DFT results

PBEsol on r2SCAN+rVV10 geometries run on slab model of the cubic HfO2 (111) surface (Fm-3m, free-standing, 5 cation layers), with 2 NH in place of 2 O per face in a 44 Å² surface unit cell (remark: not checked against measurements; the film left that phase as it relaxed, and what it became depends on the search) finished: excess energy per surface area (mean of both faces, relative to the crystal and free NH3 and H2O at 0 K) = 1.598 J/m², energy relative to the bulk monoclinic (P21/c) phase and free NH3 and H2O at 0 K = 642.2 meV per cation